We ran ωB97M-V//r2SCAN+rVV10 on trimethoxy(phenyl)silane adsorbed on SiOCH, modeled as methylated amorphous SiO2 with 2.8 Si-CH3 and 1.4 OH per nm² (surface cell area 1.45 nm²) (remark: not checked against measurements; one patch of a glass that a learned potential made; the slab may have a lower form) and found that its molecular adsorption energy (negative if bound) is -1.22 eV.
We ran LDA on O-deficient, Sr-doped monoclinic HfO2 (P21/c), 3.12% of cation sites holding Sr and 1.56% of O sites empty for charge neutrality (epitaxially strained to the (111) plane of the polar phase at -1% biaxial strain, in its own lowest-energy orientation, single Hf31SrO63 SQS) (remark: not checked against measurements; the monoclinic phase is strongly distorted) and found that its mean static permittivity (at fixed strain) is 22.0, its static permittivity normal to the film (at fixed strain, with its long axis at about 55° to the film's normal, its twofold axis at about 55° to the film's normal and the normal within its acute angle) is 20.8, its mean optical permittivity is 4.92, its lowest principal static permittivity (at fixed strain) is 15.8, its middle principal static permittivity (at fixed strain) is 21.2 and its highest principal static permittivity (at fixed strain) is 28.9.
We ran harmonic transition-state theory on r2SCAN+rVV10//rev-vdW-DF2 on the reaction SiBr* → Br* + Si* on Si-terminated Mo3Si(110) (remark: the same calculation in rev-vdW-DF2 missed its lab check on barriers; the saddle is mainly another motion than the bond's breaking) and found that its log10 of the forward rate constant in s⁻¹ (200 °C) is 9.4, its log10 of the forward rate constant in s⁻¹ (300 °C) is 10.0, its log10 of the forward rate constant in s⁻¹ (400 °C) is 10.4 and its log10 of the backward rate constant in s⁻¹ (300 °C, per site at unit coverages) is 7.9.
When the gas-phase dissociative electron attachment e⁻ + Pt(MeCp)Me2 → Pt(MeCp)Me⁻ (rearranged) + CH3 is calculated with B2GP-PLYP-D3(BJ)//ωB97X-D3(BJ) (remark: not checked against measurements), the thermochemical threshold energy at 0 K is 1.09 eV.
We ran transition-state theory with Eckart tunneling on r2SCAN-D4//ωB97X-D3(BJ) on H + SiH3Cl → HCl + SiH3 (abstraction, gas phase) (remark: a lower saddle may exist) and found that its log10 of the rate constant in cm³ molecule⁻¹ s⁻¹ (100 °C, high-pressure limit) is -17.6, its log10 of the rate constant in cm³ molecule⁻¹ s⁻¹ (200 °C, high-pressure limit) is -16.1, its log10 of the rate constant in cm³ molecule⁻¹ s⁻¹ (300 °C, high-pressure limit) is -15.0 and its log10 of the rate constant in cm³ molecule⁻¹ s⁻¹ (400 °C, high-pressure limit) is -14.3.
We ran transition-state theory on r2SCAN+rVV10 on the reaction [C2H3O2]* + Hf(NMe2)4 → NMe2* + [C2H3O2]Hf(NMe2)3* (Hf(NMe2)4 = tetrakis(dimethylamido)hafnium) at a full inhibitor layer of acetic acid (bound by AcOH + OH* → C2H3O2* + H2O; 3.8 per nm²) on disordered RuO2 layer on Ru(0001), with 3.8 OH per nm² (a model of ruthenium's native oxide) (1.57 nm² cell, gas at 10 Pa) (remark: not checked against measurements; from a constrained structure, not a true saddle; one patch of a glass that a learned potential made; other bonds change too; the product can fall back, so it assumes a further step that takes 1 s; with estimated vibrations) and found that its log10 of the net rate per site in s⁻¹, ignoring competing reactions (150 °C) is 0.4, its log10 of the net rate per site in s⁻¹, ignoring competing reactions (250 °C) is -3.1 and its log10 of the net rate per site in s⁻¹, ignoring competing reactions (350 °C) is -5.6.
We ran dielectric-dependent r2SCAN hybrid on r2SCAN geometries on Ni on Si's site at the Lomer edge dislocation in Si (Fd-3m) (Burgers vector 1/2⟨110⟩, line along ⟨110⟩, glide plane (001), core structure: 5/7 ring, one defect per 15.4 Å of line) (remark: the same calculation in r2SCAN missed its lab check; the crystal between the cell's cores is strongly sheared) and found that its binding energy to the dislocation (positive if they attract, Fermi level at mid-gap, charge 0 at the core and -1 in the bulk) is 1.08 eV.
When an N atom (in C6H16N, which has no bond to the surface; bonded to H and 3 C) of reacted NEt3 (turned into C6H16N (with H from the slab, with no bond to the surface)) on Ru(0001) with 1 ML of H in fcc sites (0.99 nm⁻² coverage) is calculated with PBEsol ΔSCF on r2SCAN+rVV10 geometries (remark: not checked against measurements; other products may be lower; the hole is probably overscreened in this small cell; a charge-transfer final state, so the main line may lie higher), the core-level N 1s binding-energy shift (relative to N bonded to 3 C in gaseous NEt3, after adding the adsorbate-free surface's work function) is 3.41 eV.
When HI(ads) on (Al,Ni)-terminated NiAl(110) with I preadsorbed at 4.3 nm⁻² (supercell area of 0.94 nm²) is calculated with rev-vdW-DF2 (remark: this method missed its lab check on clean surfaces), the adsorption energy (negative if bound) is -0.24 eV.
When the ligand transfer F* + Si(CH3)4 → CH3* + SiF(CH3)3, which hands CH3 to a top Al atom (originally bonded to 5 F) on a-AlF3 (1.39 nm² supercell) is calculated with transition-state theory on ωB97M-V//r2SCAN+rVV10 (remark: r2SCAN+rVV10 missed its lab check on barriers; a lower path may exist; one site of one small amorphous model), the log10 of the rate constant of crossing the barrier in s⁻¹ (from the adsorbed state, 150 °C) is -10.7, the log10 of the rate constant of crossing the barrier in s⁻¹ (from the adsorbed state, 250 °C) is -6.4 and the log10 of the rate constant of crossing the barrier in s⁻¹ (from the adsorbed state, 350 °C) is -3.4.
When an O atom (of a hydroxyl; neighbours Zn at 1.98 Å (which has 4 O), Zn at 2.03 Å (4 O), In at 2.31 Å (4 O); H at 1.000 Å; 1.0 Å from the defect) at interstitial H (charge -1; as a hydroxyl; nearest metals Zn at 2.5 Å, Ga at 2.6 Å, Zn at 2.6 Å, Ga at 2.8 Å and In at 2.8 Å) in amorphous InGaZnO4 cooled from the melt at 270 K/ps is calculated with HSE06 on r2SCAN geometries (remark: such values missed their lab check; a learned potential made the glass; it may ionize in a larger cell; metals trap two of the electrons, and in HSE06 such forms are almost never as stable as charge +1), the quadrupole coupling C_Q of ¹⁷O is -4.04 MHz and the field-gradient asymmetry η is 0.83.
We ran ωB97M-V/SMD//B3LYP-D4 with no outer waters on the aqueous conversion of [Zr(SO3)(OH)2(H2O)4] (dodecahedral, singlet, ligand bound by 2 O) to [Zr(SO3)(OH)2(H2O)2] (octahedral, singlet, ligand bound by 2 O) (balanced by liquid water; ligand, in any protonation state: sulfite) (remark: not checked against measurements) and found that its standard Gibbs energy change at 25 °C is -9.8 kJ/mol.